K<sub>2</sub>Sc<sub>6</sub>Te<sub>9</sub> (potassium scandium telluride) [P6<sub>3</sub>/mcm] by r²SCAN+rVV10 => mean atomic volume 31.4 Å3/atom
W<sub>2</sub>MnB<sub>4</sub> (tungsten manganese boride) [Immm] by r2SCAN => mean atomic volume 9.5 Å3/atom
Sc2Al2C3 [R-3m] by r²SCANh => mean atomic volume 12.0 Å3/atom
ZnSi<sub>2</sub>N<sub>2</sub> [P-3m1] by r2SCAN => mean atomic volume 13.4 Å3/atom